formula & functional & remark & enthalpy of activation at 298 K (singlet pathway, from separated reactants) [kJ mol⁻¹] \\
\hline
gas-phase ligand exchange SiH3N(CH3)2 + AlH(CH3)2 → SiH4 + Al(N(CH3)2)(CH3)2 & PW6B95-D3(BJ)//ωB97X-D3(BJ) & not checked against measurements & -51.7 \\